Calculated properties

crystal	case	theory	remark	result
low-cristobalite SiO₂(101) carrying 4.9 single silanol (≡Si–OH) sites per nm²	etch step (*O)3SiH + HCl(g) → (*O)3SiCl + H2(g) (HCl replacing H), in-plane cell area of 1.63 nm²	HSE06-D3(BJ)//r2SCAN+rVV10 with a CCSD(T) cluster correction	r2SCAN+rVV10 missed its lab check on barriers	forward barrier from the adsorbed state 2.04 eV; transition-state energy minus the sum of the isolated reactant energies 1.56 eV; backward activation energy E_a,b (adsorbed products as reference) 2.54 eV
otherwise H-passivated Si(001)-2×1 surface with rebonded SB steps	reaction Si4H10(g) → Si2H5* + Si2H5* (dissociative adsorption) at two neighbouring rebonded atoms at a step's foot (bare Si and bare Si), surface supercell of 4.73 nm²	HSE06-D3(BJ)//r2SCAN+rVV10	r2SCAN+rVV10 missed its lab check on barriers; a barrierless path may exist; a lower path may exist	E_a (relative to the adsorbed state) 0.35 eV; ΔE‡ measured from the infinitely separated reactants -0.69 eV; reverse activation barrier E_a(rev) 2.47 eV; overall kinetic barrier (largest cumulative energy climb between any state and a later one) 0.35 eV